Computed values

DFT-r2SCAN gives SrZnPdGe2 (I-4m2, no. 119) (using the SrMgPdGe2 cell parameters) a room-temperature resistivity of 27.5 micro-ohm cm.